DFT results

* thiospinel MgCr₂S₄: HSE calculated least direct gap 2.87 eV
* Zn4SeS3 (R3m): AMSET without the carriers' screening of phonons (r2SCAN's bands fitted to HSE06's, with spin-orbit coupling) share of polar phonons in the pure crystal's scattering of holes at 600 K 94 %, ratio of the best axis's peak power factor with holes at 600 K by AMSET to the worst axis's at that doping 30.8, peak power factor with holes at 600 K by AMSET along the best axis 5.2 μW/(cm K²), conductivity with 10¹⁹ holes per cm³ at 600 K by AMSET 17 S/cm, mobility with 10¹⁹ holes per cm³ at 600 K by AMSET 11 cm²/(V s)
* BaCo2P2 (I4/mmm): r2SCAN+rVV10 spin polarisation of the current, negative for the minority spin 37 %, root-mean-square Fermi velocity 5.05 10⁵ m/s, lowest plasma frequency of any direction 2.63 eV, resistivity times mean free path 14.6 10⁻¹⁶ Ω m², resistivity times mean free path, along the best axis 11.1 10⁻¹⁶ Ω m², resistivity times mean free path, along the worst axis 38.2 10⁻¹⁶ Ω m²
* CdGa₄As₄Se (No. 160), temperature: 300: Boltzmann equation in PET-MAD, on a structure that the potential relaxed and DFT didn't mean lattice thermal conductivity at 300 K by the Boltzmann equation in a learned potential 11.22 W/(m K), lattice thermal conductivity in its best direction at 300 K by the Boltzmann equation in a learned potential 13.94 W/(m K), lattice thermal conductivity in its worst direction at 300 K by the Boltzmann equation in a learned potential 5.77 W/(m K), ratio of the best direction's lattice thermal conductivity to the worst's at 300 K by the Boltzmann equation in a learned potential 2.41, mean lattice thermal conductivity with one isotope of each element at 300 K by the Boltzmann equation in a learned potential 11.46 W/(m K), mean width of the phonons, as a share of their frequency, at 300 K by the Boltzmann equation in a learned potential 0.84 %
* Sc₃MgAu₄ (No. 166), (0001)-oriented surface: r²SCAN surface energy 1.17 J/m2
* BaSr8Ca4 (I4/m): GGA-PBEsol shear modulus 7 GPa, Young's modulus 17 GPa
* ZrTe₄ (No. 124): r²SCAN volume 32.6 Å³/atom
* Sc₃Hf₃N₅ (No. 12), (001)-oriented surface: r²SCAN work function 2.69 eV
* K₃Cu₈Te₂S₄ (No. 12): r2SCAN+rVV10 energy of formation -0.57 eV/atom
* MgAg₅ (No. 65): r²SCAN energy of formation -0.09 eV/atom
* Na₃V₃O₈ (No. 15): r2SCAN+U bulk modulus 69 GPa
* AgAlTe₂ (No. 122), temperature: 300, grain: 20, mass of: Ag, mass: 6.9: Boltzmann equation in PBEsol, with Ag's mass set to 6.9 mean lattice thermal conductivity in grains of 20 nm at 300 K by the Boltzmann equation in PBEsol, with one element's mass changed 1.41 W/(m K)
* NiMnTiO₄ (No. 95): HSE (remark: with a line 87% as strong at 549 cm⁻¹) frequency of the strongest infrared line in HSE06 294 cm⁻¹
* NaTaN₂ (No. 227): r2SCAN+rVV10 shear modulus 145 GPa, Young's modulus 345 GPa
* PbSb2O6-type CaSb2O6 (P-31m): Boltzmann equation in r2SCAN share of the lattice thermal conductivity that is tunnelling between modes at 300 K by the Boltzmann equation in r2SCAN 1.65 %, ratio of the best direction's lattice thermal conductivity to the worst's at 300 K by the Boltzmann equation in r2SCAN 2.72, lattice thermal conductivity in r2SCAN at 300 K in the worst direction 6.12 W/(m K), mean width of the phonons, as a share of their frequency, at 300 K by the Boltzmann equation in r2SCAN 0.85 %, mean lattice thermal conductivity at 300 K by the Boltzmann equation in r2SCAN 13.15 W/(m K)
* Tl4As2O7 (P-3m1): r2SCAN+rVV10 density 7.88 g/cm³, energy above competing phases 10 meV/atom, cohesive energy 3.95 eV/atom
* InSn3 (I4/mmm): r²SCAN net moment 0.00 μB/atom
* Sr3Ir (Cmcm): r²SCAN net moment 0.00 μB/atom
* In₇AlAs₈ (No. 216): HSE complexity factor of the electrons in HSE06 0.9, electron mass in HSE06, in the lightest direction 0.05 mₑ, electron mass in HSE06, in the heaviest direction 0.05 mₑ, least vertical distance from the electrons' band to the next, near its edge, in HSE06 0.88 eV, assured complexity factor of the electrons in HSE06 0.9, assured density-of-states mass of the electrons in HSE06 0.04 mₑ
* W₄MoO₁₂ (No. 1): r2SCAN+U calculated band gap 0.51 eV
* chalcopyrite ZnSiAs₂ (No. 122), gap: HSE06, wavelength: 589, thickness: 500: r2SCAN with independent particles and HSE06's gap, where absorption reaches 1 per μm (remark: 0.58 eV above the gap) photon energy at which absorption reaches 1 per μm 2.31 eV
* Cu₂ZrTe₃ (No. 12), wavelength: 633, thickness: 10: GGA-PBEsol mean ε2 of the transitions between bands from 800 to 2500 nm 9.4
* ErNiSi3 (Cmmm): r²SCAN (remark: 4f levels left out) calculated band gap 0.00 eV
* AgCuAl₂Se₄ (No. 121), gap: HSE06, wavelength: 1310, height: 262: an index that was given by hand (remark: with an index that was given by hand) least pitch of two waveguides at 1310 nm 1343 nm, highest principal refractive index at 1310 nm 2.57